Calculated properties

Q: What does r²SCAN+rVV10 shifted to the HSE06 gap give for β-MgC$_2$O$_4$·2H$_2$O (space group No. 70)?
A: The refractive index in the long-wavelength limit is 1.53, the high-frequency dielectric constant is 2.33, the RI at 589 nm is 1.54, the static electronic birefringence is 0.234, the Δn at 589 nm is 0.251 and the Abbe no. is 57.